Simulation summary

Formula & Symmetry & System & Theory & Remark & Result \\
\hline
Ag$_{2}$InSnSb$_{2}$ & R3m, rhombohedral & -2.25% uniaxial strain along [0001], other dimensions held & PBEsol & without LO-TO splitting & highest optical phonon frequency at Γ 147 cm-1 \\
Mg$_{2}$Cd$_{2}$HgTe$_{5}$ & R3m, rhombohedral & -1.2% biaxial strain in the (0001) plane & r²SCAN & - & V/N 34 A^3/atom \\
CdSrICl$_{3}$ & R3m, rhombohedral & - & TASK & - & harmonic mean of the directional hole effective masses 1.032 m_0 \\
Sc$_{2}$NiZn & Fm-3m, cubic & - & PET-OMat-S (machine-learned potential) & - & frequency of the lowest Γ-point optical mode (negative values denote imaginary frequencies) 66.43 cm-1 \\
Sc$_{2}$SbAs & R-3m, rhombohedral & - & r²SCAN & - & calculated E$_{g}$ 0.0 eV \\
Ag2HgSnS3Se & Cm & - & evGW0@r2SCAN & - & calculated E$_{g}$ (direct) 0.616 eV \\
HfZrMoRh & P4mm & - & optB86b-vdW & - & ΔH$_{f}$ -0.5 eV/atom \\
Nb3V2Cr & Cmmm & +2.4% biaxial strain in the (001) plane & HSE06 & - & frequency of the lowest Γ-point optical mode (negative values denote imaginary frequencies) 106.0 cm-1 \\
AlWN3 & P21/m & - & MS0 & - & V/N 13 A^3/atom \\
Ta4N3 & I4/mmm & - & HSE06 & - & calculated E$_{g}$ 0.0 eV \\
Pd2B & Pnnm & +1% uniaxial strain along [001] & r²SCAN & - & density of states within about 0.2 eV of the Fermi energy 0.262 states/eV per atom; E$_{strain}$ 0.655 meV/atom; applied uniaxial stress (σ > 0 for tension) 1.641 GPa \\
AuRhS$_{2}$ & R-3m, rhombohedral & - & PBEsol & - & effective mass of electrons 0.33 m_0 \\
LiYTe$_{2}$ & P3m1, trigonal & - & HSE06 & - & calculated E$_{g}$ 2.1 eV \\
KLi$_{2}$P & Pmmn, orthorhombic & - & PBEsol & - & ΔH$_{f}$ -0.5 eV/atom \\
Mg$_{2}$ZnN$_{2}$ & I4/mmm, tetragonal & at 12 GPa & HSE06 & - & calculated E$_{g}$ 1.1 eV \\
MgPb$_{2}$Sn$_{2}$S$_{5}$ & Imm2, orthorhombic & - & r2SCAN+rVV10+SOC & - & ΔH$_{f}$ -0.7 eV/atom \\
LaScAs & P4/nmm & - & PBEsol & - & V/N 24 A^3/atom \\
strontium aluminum tantalate & I4/m, tetragonal & - & PBEsol & - & mean electronic dielectric constant ε$_{∞}$ 4.384; n$_{∞}$ (orientational average) 2.094; extraordinary minus ordinary refractive index -0.001 \\
OsIn3 & P42/mnm & - & PBEsol & - & effective mass of electrons 0.54 m_0 \\
PtRhB2 & I-4m2 & at 4.5 GPa & AM05 & - & density of states within about 0.2 eV of the Fermi energy 0.474 states/eV per atom; ⟨v$_{F}$⟩ 4.834 10⁵ m/s \\
Cd$_{2}$MnI$_{6}$ & P-31m, trigonal & on the lattice of Ca2MnI6 & LDA & - & magnetic moment per atom 0.6 μB per atom \\
Ta$_{2}$WSnS$_{8}$ & P3m1, trigonal & on the lattice of Ta2WSnSe8 & LDA & - & density of states within about 0.4 eV of the Fermi energy 0.399 states/eV per atom \\
AgCuSc$_{2}$Se$_{4}$ & I-42m, tetragonal & - & evGW0@r2SCAN & - & calculated E$_{g}$ 2.5 eV \\
YOs2Si2 & I4/mmm & - & HSE06 & - & V/N 17 A^3/atom \\
Ba$_{2}$PSbO$_{6}$ & Fm-3m, cubic & - & HSE06 & doubtful: it includes the strain energy of another functional's geometry & ΔH$_{f}$ -2.2 eV/atom \\
BeZnGe2As4 & I-4 & +4.5% shear strain between [100] and [001] & DD-RSH-CAM & - & calculated E$_{g}$ 1.0 eV \\
Hf2TiC3 & I4/mmm & - & r²SCAN & - & density of states within about 0.2 eV of the Fermi energy 0.123 states/eV per atom; unscreened plasma energy averaged over polarisation directions 3.336 eV; intraband plasma energy for polarisation parallel to the basal plane 3.267 eV; unscreened plasma frequency along c 3.468 eV; mean ρ$_{0}$ × λ over crystal directions 28.99 10⁻¹⁶ Ω m²; basal-plane ρλ 30.19 10⁻¹⁶ Ω m² \\
AuGeAs$_{2}$ & C2/m, monoclinic & at 10 GPa & r²SCAN & - & V/N 18 A^3/atom \\
RbKTl$_{2}$Cl$_{4}$ & P2/m, monoclinic & - & PBEsol & - & static dielectric constant κ 11 \\
AgAl$_{5}$ & Pmmm, orthorhombic & - & mBEEF & - & V/N 16 A^3/atom \\
TaTiN & P-3m1, trigonal & - & PBEsol & - & resistivity ρ at 300 K 25 μΩ cm \\
Cd$_{2}$Hg$_{2}$SeTe$_{3}$ & Pmm2, orthorhombic & - & LDA & - & calculated E$_{g}$ 0.0 eV \\